DFT results

Within r²SCAN, W (Im-3m) is found to have a density of states within about 0.2 eV of the Fermi level of 0.385 states/eV per atom and a mean Fermi velocity of 8.419 10⁵ m/s.
Ni₂Cu (P3̄m1) was studied in MACE-MPA-0 (machine-learned potential), where its volume equals 11.2 Å³/atom.
HfSnO₄ (Cmmm) was studied in PET-OMat-S (machine-learned potential), where its lowest optical phonon at the zone centre (negative if imaginary) equals 66.17 cm⁻¹.
ZnSiSb2 (P4/mmm) was studied in PBE+SOC (remark: doubtful), where its mean Fermi velocity equals 10.21 10⁵ m/s.
Within r²SCAN, Li8HfO6 (R-3) (+1.2% biaxial strain in the (0001) plane) is found to have a mean electron effective mass of 1.54 m_e.
CaGa5 (F-43m) (at 1 GPa) was studied in GGA-PBE, where its lattice constant a equals 7.863 Å, its density equals 5.311 g/cm³, its mean distance to the nearest neighbour equals 2.931 Å, its shortest distance from Ca to its first shell of neighbours equals 3.261 Å, its longest distance from Ca to its first shell of neighbours equals 3.405 Å and its change in volume equals -2.032 %.
Within PET-OMat-S (machine-learned potential), Ga5AlN6 (P31m) (-2% uniaxial strain along [11-20]) is found to have a volume of 11.4 Å³/atom.
Within GGA-PBEsol, Zn2HfSnO6 (R3) is found to have a calculated smallest direct gap of 2.660 eV.
Within GGA-PBEsol, MoCrSi₂ (P2₁) (-2.4% biaxial strain in the (001) plane) is found to have a longest distance from Si to its first shell of neighbours of 3.101 Å and a strain normal to the (001) plane of 1.885 %.
Pb2WTeO8 (I-4) was studied in SevenNet-0 (machine-learned potential), where its lowest optical phonon at the zone centre (negative if imaginary) equals 47.97 cm⁻¹.
Mo₄S₃ (R3̄m) (on the lattice of Mo4Se3) was studied in PBE+D3(BJ), where its density of states within about 0.2 eV of the Fermi level equals 0.568 states/eV per atom.
Within r²SCAN, BaNiS₂ (P4/nmm) is found to have a density of states within about 0.2 eV of the Fermi level of 0.396 states/eV per atom.